{"formula": "BCl3 adsorbate on As–S-paired GaAs(100)-(2×2)", "case": "coverage 0.78 per nm², intact", "xc": "r2SCAN+rVV10", "remark": "not checked against measurements", "adsorption energy, defined as E(adsorbate/surface) − E(surface) − E(free adsorbate) [eV]": -0.64}
{"formula": "Sc-terminated ScSi(010) with one Sc atom in the surface plane replaced by Hf", "case": "axes c < a < b", "xc": "RPBE on rescaled rev-vdW-DF2 geometries", "remark": "the same calculation in rev-vdW-DF2 missed its lab check on pure metals; run without spin, though it may be magnetic", "ΔE_sub (Hf from Hf(s), Sc to Sc(s)) [eV]": 0.81}
{"formula": "β-Ga2O3", "case": "native O interstitial adjacent to In substituting for Ga, charge -2, on the O site with 3 Ga at 1.84 to 1.94 Å and the Ga site with 6 O at 1.94 to 2.07 Å", "xc": "DFT-r2SCAN", "remark": "such values missed their lab check", "O 1s binding energy shift relative to defect-free bulk in the initial-state approximation (single atom 3.3 Å from the defect centre) [eV]": -0.93, "O 1s binding energy shift relative to defect-free bulk in the initial-state approximation (single atom 3.4 Å from the defect centre) [eV]": -1.25, "O 1s binding energy shift relative to defect-free bulk in the initial-state approximation (single atom 3.5 Å from the defect centre) [eV]": -0.60, "O 1s binding energy shift relative to defect-free bulk in the initial-state approximation (single atom 3.6 Å from the defect centre) [eV]": -0.71, "O 1s binding energy shift relative to defect-free bulk in the initial-state approximation (single atom 3.7 Å from the defect centre) [eV]": -1.14}
{"formula": "amorphous Ga-Zn oxide (Ga:Zn = 5:1)", "case": "O atom (bonded to 3 Ga; 3.31 Å from the defect) at an O vacancy (charge +2; the missing O was bonded to 3 Ga; nearest metals Ga at 1.8 Å, Ga at 2.0 Å, Ga at 2.4 Å, Ga at 3.2 Å and Ga at 3.2 Å)", "xc": "DFT-r2SCAN", "remark": "such values missed their lab check; a learned potential made the glass", "¹⁷O QCC (C_Q) [MHz]": 5.11, "η (EFG)": 0.75}
{"formula": "amorphous In-Ga-Zn oxide (In:Ga:Zn = 2:1:3)", "case": "O atom (bonded to 1 In and 2 Zn at 1.86 to 2.09 Å), defect-free, quenched sample 3", "xc": "DFT-r2SCAN", "remark": "such values missed their lab check; a learned potential made the glass", "¹⁷O QCC (C_Q) [MHz]": 3.76, "η (EFG)": 0.56}
{"formula": "aqueous [ReO3(C6H5O2)(H2O)] complex", "case": "distorted octahedral, singlet, ligand bound by 1 phenolic O and 1 phenolic OH, protonated at coordinated phenolic O; ligand, in any protonation state: catecholate", "xc": "B3LYP-D4/C-PCM with no outer waters", "largest harmonic vibrational wave number ν̃ [cm^-1]": 3813}
{"formula": "clean RuAl(110) surface", "case": "ordered monolayer of the thiol C11H22S (R-SH → RS* + ½ H2, R = undec-10-enyl), 3.99 molecules per nm², 1 per cell", "xc": "BEEF-vdW on rev-vdW-DF2 geometries", "remark": "this kind of calculation missed its lab check; r2SCAN+rVV10's magnetism here may be an artefact; such changes were mostly too negative", "work function change upon coating [eV]": -0.84}
{"formula": "β-Si3N4(0001) with NH2 and NH coverages of 6.0 and 6.0 nm⁻²", "case": "band of the wag of NH2 bonded to Hf and Si (mixed with the skeletal bend at Si bonded to four N; the lower in wavenumber of 2 such; one mode per cell) at the reacting site before the step N-H* + N-Hf(NH2)3* → (N)2Hf(NH2)2* + NH3 (earlier: HfCl4 binds at N-H and loses Cl as HCl, then NH3 replaces the grafted group's Cl with NH2, releasing HCl (three times)), 1.5 nm² cell", "xc": "r2SCAN+rVV10", "remark": "not checked against measurements; less sure, as it couples to atoms that were held", "out-of-plane IR intensity per cell [km/mol]": 0.0}
{"formula": "wurtzite (B4) ZnO with a bare (10-10) surface", "case": "surface O atom (bonded to H and 3 Zn; level with the adsorbate-free surface's top heavy atom) beside reacted HF (split into F (on Zn) and H (on O)), coverage 0.75 per nm²", "xc": "HSE06 ΔSCF on r2SCAN+rVV10 geometries", "remark": "its lab check passed, but had no case like this; other products may be lower", "O 1s core-level binding energy (CLBE, from the surface's pre-adsorption vacuum level, aligned to one measured peak) [eV]": 537.58, "XPS chemical shift of O 1s from the substrate component [eV]": 2.20}
{"formula": "acetylacetone (enol) adsorbed on α-quartz SiO2(0001) with 9.7 F per nm²", "case": "coverage 0.70 per nm², intact", "xc": "RPBE-D3//r2SCAN+rVV10", "remark": "not checked against measurements", "adsorption energy, defined as E(adsorbate/surface) − E(surface) − E(free adsorbate) [eV]": -0.30}
{"formula": "2H-MoSe2", "case": "Sc substituting for Mo", "xc": "r2SCAN+rVV10 with HSE06 band edges", "remark": "this method missed its lab check on levels", "zero-phonon transition energy for electron capture by the q = 0 defect [eV]": 1.05, "dFC (electron capture, initial charge state 0) [eV]": 0.03, "PL band width W(300 K) for electron capture by the 0 state [eV]": 0.09}
{"formula": "clean cubic TaN(100) in a distorted geometry", "case": "I atom (bonded to 2 Ta of the surface) of reacted HI (split into I (on Ta) and H (on Ta)), coverage 0.65 per nm²", "xc": "r2SCAN+rVV10", "remark": "the thin slab distorts; the surface is metastable, as it has a lower form; other products may be lower", "shortest I–Ta bond length to the surface [Å]": 2.97, "longest I–Ta(surf) bond length [Å]": 3.01, "perpendicular height above the outermost heavy atom of the adsorbate-free substrate [Å]": 2.1}
{"formula": "pseudomorphic Ta on bare cubic TaN(100)", "case": "1 monolayer", "xc": "r2SCAN+rVV10", "remark": "depends on the slab's thickness, as the crystal is unstable; includes a change of the substrate itself; a soft, vacancy-free slab, unlike the real crystal", "net atomic charge from Bader analysis, per first-layer atom [e]": 0.30}
{"formula": "bare Ru(0001)", "case": "band of the C-H stretch of CH3 bonded to N (the 4th highest in wavenumber of 7 such; 5 modes per cell) at the reacting site after the step Ta(NMe2)5 → Ta(NMe2)4* + NMe2*, 1.0 nm² cell", "xc": "r2SCAN+rVV10", "remark": "such values missed their lab check in r2SCAN+rVV10; the product may have lower forms", "intensity-weighted average harmonic wavenumber [cm^-1]": 2964, "anharmonicity-corrected wavenumber (Morse model) [cm^-1]": 2826, "harmonic wavenumber ν̃ of the deuterated analogue (D instead of H) [cm^-1]": 2175}
{"formula": "zircon-type HfSiO4", "case": "Y substituting for Hf adjacent to Ti substituting for Hf, charge 0, spin 1/2, about C1 symmetry, nucleus: Si with 4 O at 1.58 to 1.67 Å, 1.67 Å from the atom with the most spin", "xc": "DFT-HSE06", "remark": "the isotropic part lacks core polarization", "weakest principal silicon-29 hyperfine coupling [MHz]": 17.1, "intermediate-magnitude principal value of the ²⁹Si hyperfine tensor [MHz]": 19.3, "silicon-29 hyperfine interaction along the principal axis of strongest coupling [MHz]": 19.5}
{"formula": "Rh(C2H4)2* → Rh(C2H4)* + C2H4* on the Al/Rh-terminated RhAl(110) surface with 11.9 preadsorbed Al atoms/nm²", "case": "1.01 nm² cell", "xc": "harmonic transition-state theory on rev-vdW-DF2", "remark": "this method missed its lab check on clean surfaces' barriers", "log10(kf/s⁻¹) at 200 °C": 9.2, "log10(kf/s⁻¹) at 300 °C": 9.6, "log10(kf/s⁻¹) at 400 °C": 9.9, "log₁₀(k_−1/s⁻¹), reverse step, per site with θ = 1 for each reacting adsorbate, T = 300 °C": 1.2}